- cubic Hf2RuRh (No. 225), on the lattice of Ti2RuRh: r2SCAN meta-GGA density of electronic states g(E) within roughly 0.2 eV on either side of the Fermi level 0.606 states/eV per atom, mean magnitude of the group velocity on the Fermi surface 5.265 10⁵ m/s